Cs4HgNi3F12 (R-3m)
functional: HSE03
net magnetic moment μ: 0.3 μB per atom